Simulation summary

Compound	System	Functional	Remark	Result
α-cristobalite SiO2(101) with 4.9 Si-CH3 per nm²	etch step (*O)3Si(CH3) + HF(g) + NH3(g) → (*O)3SiF + CH4(g) + NH3(g) (HF replacing CH3, with NH3 as the proton's relay), computational cell spanning 1.63 nm² in the surface plane	r2SCAN+rVV10	-	highest occupied level of the slab (before the step, relative to vacuum) -7.32 eV; lowest unoccupied level of the slab (before the step, relative to vacuum) -0.65 eV; change in the cell's outward dipole (at the transition state, from the surface before the step) 0.42 e Å
Si(001) 2x1 (rest of the surface covered with H)	reaction Ge2H5* + H* → GeH2* + GeH4(g) (elimination from an adsorbed fragment; the group's GeH3 leaves with the other site's H, and its Ge atom bonds to that site) at the two atoms of one dimer (Ge-Ge2H5 and Ge-H), calculated in a cell of 2.36 square nanometers	r2SCAN+rVV10	its k-points omit Γ, so the gap may be too wide	highest occupied level of the slab (before the step, relative to vacuum) -5.35 eV; lowest unoccupied level of the slab (before the step, relative to vacuum) -3.36 eV
GaP(001)-(2×4) with mixed dimers and no other adsorbates	reaction H2(g) + Cl* → H* + HCl(g) (exchange with a surface group; the molecule's H atom bonds to the surface group's Cl atom, and the rest of the molecule stays on the surface) at a surface Ga atom, with H bonded to a neighboring P, cell area 2.36 nm²	r2SCAN+rVV10	its k-points omit Γ, so the gap may be too wide	highest occupied level of the slab (before the step, relative to vacuum) -5.23 eV; lowest unoccupied level of the slab (before the step, relative to vacuum) -3.75 eV; highest occupied level of the slab (after the step, with any gaseous product gone, relative to vacuum) -4.92 eV; lowest unoccupied level of the slab (after the step, with any gaseous product gone, relative to vacuum) -3.44 eV
H-terminated Ge(100)-(2×1) (one H per dimer atom)	etch step (*Ge)2(*GeH)GeBr + H2O(g) → (*Ge)2GeBr(OH) + *GeH2 (H2O breaking the Ge-Ge dimer bond), computational cell spanning 1.28 nm² in the surface plane	r2SCAN+rVV10	its k-points omit Γ, so the gap may be too wide	highest occupied level of the slab (before the step, relative to vacuum) -5.21 eV; lowest unoccupied level of the slab (before the step, relative to vacuum) -3.82 eV